Within DFT (r2SCAN), an ordered alloy with gallium at a site fraction x = 1/4 on the indium sublattice of InP (F-43m, cubic) (charge-neutral In3GaP4 cell with P-43m symmetry, under [111] uniaxial tensile stress, remaining stresses zero) is found to have a volumetric strain at a tensile strain of 13.2% of 9.2 %, a volumetric strain at a tensile strain of 14.1% of 9.9 %, a volumetric strain at a tensile strain of 14.6% of 10.3 %, a volumetric strain at a tensile strain of 14.8% of 10.6 % and a volumetric strain at a tensile strain of 15% of 10.7 %.